Task: estimate the MS0 result for YTiGe (space group P4/nmm).
Answer: ΔE<sub>f</sub> -0.75 eV atom⁻¹

Task: estimate the GGA-PBEsol result for GaAl3N3As (space group P3m1).
Answer: ΔE<sub>f</sub> -0.71 eV atom⁻¹

Task: estimate the GGA-PBEsol result for Sr2ZrMnO6 (space group Fm-3m) (remark: not the ground state).
Answer: ΔE<sub>f</sub> -2.89 eV atom⁻¹

Q: What does GGA-PBEsol give for TaTiSi<sub>2</sub>C<sub>4</sub> (space group P3m1)?
A: The ΔE<sub>f</sub> is -0.07 eV atom⁻¹.

Task: estimate the AM05 result for VOsSb (space group F-43m).
Answer: ΔE<sub>f</sub> -0.01 eV atom⁻¹

Task: estimate the MS0 result for BaAl<sub>2</sub>As<sub>2</sub> (space group R-3m) (remark: doubtful: it includes the strain energy of another functional's geometry).
Answer: ΔE<sub>f</sub> -0.78 eV atom⁻¹

Q: What does r²SCAN give for MgHfRh₄Zn₂ (space group P4/mmm, no. 123)?
A: The ΔE<sub>f</sub> is -0.72 eV atom⁻¹.

Q: What does PET-OMat-S (machine-learned potential) give for HfZr<sub>2</sub>Pt<sub>3</sub>Ni<sub>3</sub>Zn<sub>3</sub> (space group Imm2)?
A: The ΔE<sub>f</sub> is -0.64 eV atom⁻¹.

Q: What does DFT-LDA give for Al<sub>2</sub>SnTe (space group I-42d) (remark: doubtful: it includes the strain energy of another functional's geometry)?
A: The ΔE<sub>f</sub> is -0.07 eV atom⁻¹.

Q: What does GGA-PBEsol give for ZnTl<sub>2</sub>SnAs<sub>4</sub> (space group I-42m)?
A: The ΔE<sub>f</sub> is 0.01 eV atom⁻¹.

Q: What does TM give for Hf<sub>3</sub>TaP<sub>4</sub> (space group P3m1)?
A: The ΔE<sub>f</sub> is -1.19 eV atom⁻¹.

Task: estimate the HSE result for Ga<sub>3</sub>P<sub>2</sub>As (space group P6<sub>3</sub>mc) (remark: doubtful: it includes the strain energy of another functional's geometry).
Answer: ΔE<sub>f</sub> -0.48 eV atom⁻¹

Task: estimate the r²SCAN result for In<sub>3</sub>GaB<sub>2</sub>As<sub>6</sub> (space group P3m1).
Answer: ΔE<sub>f</sub> -0.01 eV atom⁻¹

Task: estimate the r2SCAN+rVV10 result for Co<sub>4</sub>AlSi<sub>3</sub> (space group Im-3m).
Answer: ΔE<sub>f</sub> -0.48 eV atom⁻¹

Q: What does GGA-PBEsol give for GeSn8C (space group R3m)?
A: The ΔE<sub>f</sub> is 0.38 eV atom⁻¹.

Task: estimate the r²SCAN result for V<sub>2</sub>PdSi<sub>2</sub> (space group Immm).
Answer: ΔE<sub>f</sub> -0.43 eV atom⁻¹

Q: What does MACE-MPA-0 (machine-learned potential) give for Cd2Mg4S5O (space group Cm)?
A: The ΔE<sub>f</sub> is -1.27 eV atom⁻¹.

Experimentally, KHF2 (tetragonal, I4/mcm) has a formation enthalpy of -920.1 kJ/mol (298 K).
Q: What does GGA-PBEsol give for potassium acid fluoride (space group R-3m)?
A: The ΔE<sub>f</sub> is -2.33 eV atom⁻¹.

Task: estimate the rSCAN result for ScAl<sub>2</sub>N<sub>3</sub> (space group I-4m2) (remark: doubtful: it includes the strain energy of another functional's geometry).
Answer: ΔE<sub>f</sub> -1.61 eV atom⁻¹

Task: estimate the MS2 result for GaAl<sub>3</sub>As<sub>3</sub>Sb (space group P3m1).
Answer: ΔE<sub>f</sub> -0.40 eV atom⁻¹

Q: What does DFT-LDA give for Mg<sub>2</sub>Ni<sub>3</sub>Si (space group R-3m)?
A: The ΔE<sub>f</sub> is -0.52 eV atom⁻¹.

Task: estimate the TPSS result for Y2PdAg (space group Fm-3m).
Answer: ΔE<sub>f</sub> -0.56 eV atom⁻¹

Q: What does PET-OMat-S (machine-learned potential) give for WPt (space group Pmma)?
A: The ΔE<sub>f</sub> is -0.25 eV atom⁻¹.

Task: estimate the PET-OMat-S (machine-learned potential) result for Pb<sub>4</sub>Ge<sub>2</sub>SeTe<sub>5</sub> (space group P3m1).
Answer: ΔE<sub>f</sub> -0.31 eV atom⁻¹

Q: What does rVV10 give for GaClBrI (space group P21/m)?
A: The ΔE<sub>f</sub> is -0.97 eV atom⁻¹.

Task: estimate the vdW-DF-cx result for C<sub>2</sub>NbMo<sub>3</sub> (space group P-3m1) (remark: doubtful: it includes the strain energy of another functional's geometry).
Answer: ΔE<sub>f</sub> -0.28 eV atom⁻¹

Q: What does WC give for ScSbGa2O6 (space group Pcc2) (remark: doubtful: it includes the strain energy of another functional's geometry)?
A: The ΔE<sub>f</sub> is -2.07 eV atom⁻¹.

Task: estimate the AM05 result for Ba2Au2SnAs (space group P-6m2).
Answer: ΔE<sub>f</sub> -0.78 eV atom⁻¹

Task: estimate the r²SCAN result for WRuRhPt (space group Pmmm).
Answer: ΔE<sub>f</sub> -0.19 eV atom⁻¹

Q: What does r²SCAN give for BaB2SiS6 (space group P1)?
A: The ΔE<sub>f</sub> is -1.06 eV atom⁻¹.

Q: What does r²SCAN give for SrPd (space group R-3m)?
A: The ΔE<sub>f</sub> is -0.51 eV atom⁻¹.

Task: estimate the r²SCAN result for ScAgSn (space group P6<sub>3</sub>mc).
Answer: ΔE<sub>f</sub> -0.51 eV atom⁻¹